We ran r2SCAN on P substituting for O (next to 2 Cu) in Ca2CuO3 (space group Immm) (1 in 15) and found that its energy of substitution is 5.98 eV.
When Pd substituting for Ir in MgMoIr2 (space group P4/mmm) (1 in 16) is calculated with PBEsol, the energy of substitution is -0.09 eV.